crystal & symmetry & system & theory & ionization potential [eV] \\
\hline
Cu₂Sc₂O₅(100) slab & Pna2₁ & terminated by O over Cu, Sc and O, from the bulk band edges & DFT (r2SCAN) & 5.8 \\
C₁₂H₁₀Cl₃N₂Sb(11̄1) slab & P1̄ & terminated by H (out of CH₂) over HCl, H, H, half a layer of C₄H₂, C₂Cl, CH (out of CH₂) and C, from the bulk band edges & hybrid DFT (HSE06) & 6.0 \\